Q: What does r²SCAN give for a Si dangling bond (backed by three Si, a centre of the Pb family) near the interface of SiO2 on Si(001) (0.9 Å into the Si from interface 1, total charge 0, reaction: Si-H + H2O → Si-OH + H2) (remark: one path at one site in one model; not checked against measurements)?
A: The energy of the transition state with respect to a lone neutral passivated site and a free H$_{2}$O molecule is 1.47 eV and the energy of the final configuration relative to an isolated uncharged passivated centre and one H$_{2}$O molecule in vacuum is -0.51 eV.